Within r2SCAN, orthorhombic SnMg₂GeN₄ in No. 31 is found to have a lattice thermal conductivity in its best direction at 300 K by the Boltzmann equation in r2SCAN of 58.89 W/(m K).